VNbO₄ (Cmmm, #65) / PBE / density of states within about 0.2 eV of the Fermi level 0.547 states/eV per atom / spin polarisation near the Fermi level 84.32 % / largest spin moment on one atom 1.595 μB
Ti₂GaC MAX phase / PBE / density of states within about 0.2 eV of the Fermi level 0.344 states/eV per atom